Computed values

Within LDA, Ta2NiRh3 (space group C2) (remark: doubtful: it includes the strain energy of another functional's geometry) is found to have a mixing enthalpy with respect to Immm TaRh2 and Immm TaNi2 of 10.39 meV atom⁻¹.